Simulation summary

r²SCAN+rVV10 gives TlCuSe2 [I-42d] a K$_{0}$ of 58 GPa.

r²SCAN gives MnPd$_{3}$N [Pm-3m] an atomic volume of 14 Å3/atom.

GGA-PBE predicts that VPd$_{3}$B [Pm-3m] has a maximum local magnetic moment of 2.62 Bohr magnetons, a μ$_{0M}$ of 0.58 T, an unsigned degree of spin polarisation at E$_{F}$ of 24 % and an energy of the lowest non-ferromagnetic order relative to the ferromagnetic state of 53 meV per magnetic atom.

G0W0@r²SCAN predicts that Rb3MgH5 [I4/mcm] has a computed smallest vertical QP gap minus fundamental QP gap (G₀W₀ without e–h interaction) of 0.03 eV.